Simulation summary

Fe2LiO8P2 (space group Cm) by r2SCAN+U => theoretical VBM–CBM gap 0.8 eV
SiTaTi (space group P4/nmm) by r2SCAN => theoretical VBM–CBM gap 0.0 eV
CdCl4Li2 (space group P2_1/m) by r2SCAN+rVV10 => theoretical VBM–CBM gap 4.6 eV
PRhSe (space group P2_13) by r2SCAN+rVV10 => theoretical VBM–CBM gap 1.4 eV